Simulation summary

a-HfO₂ slab with 6.7 surface OH per nm², tetrakis(dimethylamido)hafnium adsorbed on a full inhibitor layer of pinacolborane (bound by HBpin + H* → BC6H12O2* + H2; 3.3 per nm²), 1.19 nm² supercell by rev-vdW-DF2//r²SCAN+rVV10 (remark: not checked against measurements; one patch of a glass that a learned potential made) => adsorption energy for molecular (undissociated) adsorption, negative if favorable -0.60 eV
bare Ru(0001), RuO4 adsorbed on a full inhibitor layer of benzenethiol (bound by PhSH → C6H5S* + ½ H2; 1.9 per nm²), 1.57 nm² cell, gas at 10 Pa by transition-state theory on r²SCAN+rVV10 (remark: not checked against measurements; with estimated vibrations) => log10(equilibrium coverage) of the molecularly adsorbed species at 250 °C, as a fraction of sites and with reactions neglected 0.0
clean Cu(111) surface, reaction [C3H7O]* + HfCp(NMe2)3 → NMe2* + [C3H7O]Hf(C5H5)(NMe2)2 (HfCp(NMe2)3 = (cyclopentadienyl)tris(dimethylamido)hafnium) at a full inhibitor layer of isopropanol (bound by iPrOH → C3H7O* + ½ H2; 3.4 per nm²), 1.48 nm² supercell by rev-vdW-DF2//r²SCAN+rVV10 (remark: not checked against measurements; an unconfirmed saddle) => apparent barrier (transition state vs. separated reactants) 1.37 eV, activation energy Ea referenced to the adsorbed state 1.95 eV
β-Si3N4(0001) with 6.0 OH and 6.0 NH per nm², carrying the product of O-H* + Mo(NtBu)2(NMe2)2 → O-Mo(NtBu)2(NMe2)* + HNMe2, reaction Mo(NtBu)2(NMe2)* + H2 → MoH(NtBu)(NHtBu)(NMe2)*, 1.50 nm² supercell by optB88-vdW//r²SCAN+rVV10 (remark: not checked against measurements; a lower path may exist; the precursor's own reaction is doubtful; the slab has a lower form) => activation energy Ea referenced to the adsorbed state 1.59 eV, apparent barrier (transition state vs. separated reactants) 1.48 eV
clean Mo(110) surface, reaction Mo(CO)6 → Mo(CO)5* + CO* at a full inhibitor layer of butanethiol (bound by BuSH → C4H9S* + ½ H2; 5.9 per nm²), less one molecule per cell,, 1.54 nm² surface unit cell, gas-phase pressure of 10 Pa by transition-state theory on rev-vdW-DF2//r²SCAN+rVV10 (remark: not checked against measurements; from a constrained structure, not a true saddle; the inhibitors move aside, over an unknown barrier; the top may be a constrained point on the way into the layer; the top of the way in, as none of the reaction's own was located; with estimated vibrations) => Arrhenius activation energy of the reaction from the adsorbed state at 250 °C 1.71 eV, log10 of the forward rate constant from the adsorbed state (s⁻¹) at 250 °C -4.4, log10 of the reverse rate constant in s⁻¹ at 250 °C -11.7, log10 of the reaction probability per impingement at T = 250 °C -19.4
bare W(110), TaCl5 adsorbed on a full inhibitor layer of butanethiol (bound by BuSH → C4H9S* + ½ H2; 6.1 per nm²), less one molecule per cell,, 1.48 nm² cell by transition-state theory on rev-vdW-DF2//r²SCAN+rVV10 (remark: not checked against measurements; it binds more strongly between the inhibitors; rates may be too high at low temperature; the adsorbed precursor is ionized, so this holds only at about one per cell; the reference layer relaxed to a lower form; with estimated vibrations) => Arrhenius Ea for molecular desorption at 400 °C 0.71 eV, log10[k_des,mol (s⁻¹)] at 250 °C 9.8, log10[k_des,mol (s⁻¹)] at 400 °C 11.4, log10[k_des,mol (s⁻¹)] at 550 °C 12.3
TiN(111), with a full layer of O in the places of the next N, and H on one O in three, carrying the product of O-H* + MoOF4 → O-MoOF3* + HF, reaction MoOF3* + H2 → MoHF3(OH)*, 0.93 nm² cell, gas at 10 Pa by transition-state theory on rev-vdW-DF2//r²SCAN+rVV10 (remark: not checked against measurements; the product can fall back, so it assumes a further step that takes 1 s; with estimated vibrations) => log10 of net reaction events per site per second at 150 °C, disregarding competing reactions -22.4, log10 of net reaction events per site per second at 250 °C, disregarding competing reactions -20.3, log10 of net reaction events per site per second at 350 °C, disregarding competing reactions -18.9, log10 of net reaction events per site per second at 450 °C, disregarding competing reactions -17.9
non-crystalline RuO₂ skin on Ru(0001) carrying 3.8 OH groups per nm² (native oxide of ruthenium, modelled), reaction O-H* + Ti(NMe2)4 → O-Ti(NMe2)3* + HNMe2 (Ti(NMe2)4 = tetrakis(dimethylamido)titanium), 1.57 nm² surface unit cell, gas-phase pressure of 10 Pa by transition-state theory on optB88-vdW//r²SCAN+rVV10 (remark: r2SCAN+rVV10 missed its lab check on sticking probabilities; a structure isn't fully relaxed; its electronic state is in doubt; one patch of a glass that a learned potential made) => log10 of the reverse rate constant in s⁻¹ at 250 °C 6.0, log10 of the reaction probability per impingement at T = 250 °C 0.0
SiOCH, modeled as methylated amorphous SiO₂ with 2.8 Si-CH₃ and 1.4 OH per nm², reaction O-H* + Si(nBu)(OH)3 → O-Si(nBu)(OH)2* + H2O (Si(nBu)(OH)3 = butyltrihydroxysilane), 1.45 nm² surface unit cell, gas-phase pressure of 10 Pa by transition-state theory on r²SCAN+rVV10 (remark: this method missed its lab check on sticking probabilities; one patch of a glass that a learned potential made; the slab may have a lower form) => log10 of net reaction events per site per second at 150 °C, disregarding competing reactions -7.6, log10 of net reaction events per site per second at 250 °C, disregarding competing reactions -6.9, log10 of net reaction events per site per second at 350 °C, disregarding competing reactions -6.5, log10 of net reaction events per site per second at 450 °C, disregarding competing reactions -6.1
amorphous Al2O3 with 7.2 F per nm², reaction Hf(OtBu)4 → Hf(OtBu)3* + OtBu* (Hf(OtBu)4 = tetrakis(tert-butoxo)hafnium), 2.22 nm² cell by ωB97M-V//r²SCAN+rVV10 (remark: not checked against measurements; one patch of a glass that a learned potential made; the slab has a lower form) => adsorbed-product state energy with respect to the isolated reactants -4.13 eV
OH-covered wurtzite CoO(0001) (5.7 bridging OH/nm²) as a model for the native oxide on Co, reaction O-H* + HfCp(NMe2)3 → O-Hf(NMe2)3* + CpH (HfCp(NMe2)3 = (cyclopentadienyl)tris(dimethylamido)hafnium), 1.40 nm² supercell by rev-vdW-DF2//r²SCAN+rVV10 (remark: r2SCAN+rVV10 missed its lab check on barriers; a higher saddle may lie on the way; a lower path may exist; this method nearly closes the oxide's gap) => apparent barrier (transition state vs. separated reactants) -0.46 eV